Calculations on a neutral native cadmium interstitial (Cdᵢ) in Cd₂SSe (space group R3̄m, no. 166) (28-site supercell) with LDA yield a density of states within about 0.4 eV of the Fermi energy of 0.105 states/eV per atom. With vdW-DF, we obtain for a 2D slab of Ta₂MoReS₈ (space group Cm, no. 8) (number of layers: 1) a density of states within about 0.2 eV of the Fermi energy of 0.342 states/eV per atom. With PET-OMAD-S (machine-learned potential), we obtain for the Ca₂N (112̄0) surface (space group R3̄m, no. 166) (film 7.1 angstroms in thickness) a surface energy of 0.71 J m⁻². Calculations on Si10GeCSn8 (space group P1) with PET-OMat-S (machine-learned potential) yield a V/N of 24.6 Å^3/atom. Calculations on a neutral Zn vacancy in ZnGeN2 (space group R-3m) (28-atom cell, from the pure elements) with PBEsol+D3 (remark: doubtful: it includes the strain energy of another functional's geometry) yield a defect formation enthalpy ΔHf of 2.65 eV. Calculations on MnSe₂ (space group Pa3̄, no. 205) with r2SCAN (remark: not the ground state) yield a net spin moment of 0.99 μB/atom. Experiment gives MnSe2 (P-3m1) a saturation moment per atom of 1.3 μB (monolayer, film, approximate, MBE-grown on GaSe-seeded GaAs). With r2SCAN, we obtain for a neutral native antimony interstitial (Sbᵢ) in In₄GaSb₅ (space group R3m, no. 160) (30-site supercell) a density of states within about 0.4 eV of the Fermi energy of 0.089 states/eV per atom. Calculations on Bi substituting for Se (site 3 of 3) in Mo2Se3Te (space group P3m1) (under -1.5% of biaxial strain in the (0001) plane, 1 in 12) with rev-vdW-DF2 (remark: doubtful) yield a net spin magnetization integrated over the cell of 0.014 μB and a maximum local spin moment of 0.002 μB. With PET-OMAD-S (machine-learned potential), we obtain for antimony-site tin (Sn_Sb) in Al₂AsSb (space group R3m, no. 160) (substituted fraction x = 1/7) a ΔE_sub of 1.15 eV. Calculations on CdMgZn₄O₆ (space group R3, no. 146) with PBEsol yield a ΔHf of -1.60 eV per atom. With PBEsol, we obtain for the Co₂AlSi₂ (0001) surface (space group P3̄m1, no. 164) (film 13.9 angstroms in thickness) a density of states within about 0.2 eV of the Fermi energy of 0.279 states/eV per atom. With HSE06@PBE, we obtain for the Ca₄ZnO₅ (110) surface (space group I4/m, no. 87) (film 21.1 angstroms in thickness) a calculated smallest direct gap of 3.751 eV.